Compound, Functional, Remark, Result
reaction HBr* → Br* + H* on Si/Ti-terminated C54-TiSi2(131) (axes a < b < c), harmonic transition-state theory on RPBE//rev-vdW-DF2, "the saddle is mainly another motion than the bond's breaking; the reactant is unbound in this method, so this means little", log10 of the forward rate constant in s⁻¹ (200 °C) 13.0; log10 of the forward rate constant in s⁻¹ (300 °C) 13.1; log10 of the forward rate constant in s⁻¹ (400 °C) 13.1
"loss of the cyclo-CCHCHCHCH ligand from Rh(cyclo-CCHCHCHCH)(CO)2* to the Rh(111) surface, leaving Rh(CO)2*", harmonic transition-state theory on optB88-vdW//rev-vdW-DF2, the same calculation in rev-vdW-DF2 missed its lab check on barriers; a ligand is bound by another atom than usual; the saddle has no imaginary mode on a rigid slab, log10 of the forward rate constant in s⁻¹ (200 °C) 5.2; log10 of the forward rate constant in s⁻¹ (300 °C) 6.5; log10 of the forward rate constant in s⁻¹ (400 °C) 7.4
surface step cyclo[CH(SiI)CHCHCHCH]* → (Cp)* + SiI* on the Ru/Si-terminated CsCl-type RuSi(110) surface, harmonic transition-state theory on optB88-vdW//rev-vdW-DF2, the same calculation in rev-vdW-DF2 missed its lab check on barriers, "log10 of the forward rate constant in s⁻¹ (200 °C) 4.9; log10 of the forward rate constant in s⁻¹ (300 °C) 6.4; log10 of the forward rate constant in s⁻¹ (400 °C) 7.3; log10 of the backward rate constant in s⁻¹ (300 °C, per site at unit coverages) 9.9"
AlH2I(a) → AlHI(a) + H(a) on the Cu(111) facet, harmonic transition-state theory on rev-vdW-DF2, this method missed its lab check on barriers, log10 of the forward rate constant in s⁻¹ (200 °C) 12.6; log10 of the forward rate constant in s⁻¹ (300 °C) 12.7; log10 of the forward rate constant in s⁻¹ (400 °C) 12.8; log10 of the reaction probability per collision from the gas (300 °C) 0.0